First-principles data

| Formula | Space group | System | Functional | Remark | Result |
|---|---|---|---|---|---|
| InSc2N3 | P3m1 | - | DFT (LDA) | - | calculated minimum direct energy gap 1.857 eV |
| Al2PAs | R3m | +0.75% uniaxial strain along [11-20] | GFN1-xTB (tight binding) | without LO-TO splitting | highest Γ-point phonon frequency 392 cm^-1 |
| Mg3ZnO4 | P4/mmm | - | LAK | doubtful: it includes the strain energy of another functional's geometry | total energy with respect to the R-3m structure 1.17 meV/atom |
| LuScTa2O8 | Cm | -3% [100] uniaxial strain | PET-MAD-S 1.6 (machine-learned potential) | - | cell volume per atom 14.0 Å³/atom |
| WTiSi2 | Pmc2_1 | - | MACE-MPA-0 (machine-learned potential) | doubtful: it relaxed to a cell whose proportions differ from the given one's by over 8% | compression modulus 178 GPa |
| NaVP2S7 | C2 | - | PET-OMat-S (machine-learned potential) | - | cell volume per atom 26.4 Å³/atom |
| HgZnSTe | P3m1 | - | DFT (r2SCAN) | doubtful: the gap is so narrow that the bands may be crossed or inverted | calculated minimum direct energy gap 0.079 eV |
| Na5NiSO2 | P4/mmm | - | DFT (PBEsol) | - | degree of spin polarisation around E_F -100 %; largest atomic spin magnetic moment 0.778 μ_B |